Simulation summary

ordered Si3.5Ge0.5C3 in R3m (under 2 GPa pressure) was studied in rev-vdW-DF2 (remark: doubtful: the average over energy may be far from the value at the Fermi level itself, and can even change the other way), where its electronic DOS in a window of about ±0.4 eV centered on the Fermi energy equals 0.128 states/eV per atom.
GaB2As3 in P63mc (-0.5% biaxial strain in the (0001) plane) was studied in PBEsol, where its electronic DOS in a window of about ±0.4 eV centered on the Fermi energy equals 0.116 states/eV per atom, its energy difference ΔE with respect to the unstrained lattice equals 0.653 meV atom⁻¹ and its mean in-plane stress σ∥ (positive = tensile) equals -1.235 GPa.
Ir2NiCuAl2 in P4mm (uniaxial ε_[110] = -3.6%, ε⊥ = 0) was studied in PBEsol, where its electronic DOS in a window of about ±0.4 eV centered on the Fermi energy equals 0.529 states/eV per atom, its energy difference ΔE with respect to the unstrained lattice equals 22.60 meV atom⁻¹ and its σ_uniaxial (tensile > 0) equals -16.02 GPa.
Zr2WTiTe8 in C2/m was studied in HSE06, where its electronic DOS in a window of about ±0.4 eV centered on the Fermi energy equals 0.402 states/eV per atom.
V2MoS6 in P-1 (using the V2MoSe6 cell parameters) was studied in rVV10, where its electronic DOS in a window of about ±0.4 eV centered on the Fermi energy equals 0.547 states/eV per atom, its spin polarization around the Fermi energy equals 36.70 % and its largest local spin magnetic moment μ_spin equals 0.938 Bohr magnetons.
Within vdW-DF-cx, ordered Al3Te3.5Se0.5 in Pm (remark: doubtful: the average over energy may be far from the value at the Fermi level itself, and can even change the other way) is found to have an electronic DOS in a window of about ±0.4 eV centered on the Fermi energy of 0.189 states/eV per atom.
Within PBEsol, Cu2ZnSnS4 in Ama2 (+1.6% uniaxial strain along [100]) is found to have an electronic DOS in a window of about ±0.4 eV centered on the Fermi energy of 0.302 states/eV per atom, an energy difference ΔE with respect to the unstrained lattice of 0.954 meV atom⁻¹ and a σ_uniaxial (tensile > 0) of 0.949 GPa.
Ag13In3 in Amm2 (uniaxial ε_[100] = +2%, ε⊥ = 0) was studied in HSE06, where its electronic DOS in a window of about ±0.4 eV centered on the Fermi energy equals 0.260 states/eV per atom, its energy difference ΔE with respect to the unstrained lattice equals 2.444 meV atom⁻¹ and its σ_uniaxial (tensile > 0) equals 1.800 GPa.
Sr2PtAuGa12 in I4/mmm was studied in PBEsol, where its electronic DOS in a window of about ±0.4 eV centered on the Fermi energy equals 0.281 states/eV per atom.
Within HSE06, Ni2Fe2Co2Pd in Pm (Pm-ordered, unlike-pair fraction 42%) is found to have an electronic DOS in a window of about ±0.4 eV centered on the Fermi energy of 0.348 states/eV per atom, a spin polarization around the Fermi energy of -39.40 % and a largest local spin magnetic moment μ_spin of 3.253 Bohr magnetons.
Within TASK, TaPtSi in Pnma (-0.75% (001) biaxial strain) is found to have an electronic DOS in a window of about ±0.4 eV centered on the Fermi energy of 0.450 states/eV per atom.
TaRh in Pmma was studied in r2SCAN, where its electronic DOS in a window of about ±0.4 eV centered on the Fermi energy equals 0.776 states/eV per atom.